Calculated properties

We ran LAK on Ta5Ti3Si8 (Cm) (remark: doubtful: it includes the strain energy of another functional's geometry) and found that its ΔE_mix vs. Pnma TiSi and Pnma TaSi is -21.24 meV per atom.